DFT results

| formula | symmetry | functional | result |
|---|---|---|---|
| LiSr2SiCl | P6_3/mmc | r2SCAN+rVV10 | bulk elastic modulus 31 GPa |
| CaTiTeO6 | P2_1/c | DFT (r2SCAN) | magnetic moment 0.00 μB per atom |
| Ba5MgSc2Mo2O15 | R-3m | hybrid DFT (HSE06) | volume per atom 13.6 Å3/atom |
| WCoIr2 | Cmcm | DFT (r2SCAN) | magnetic moment 0.00 μB per atom |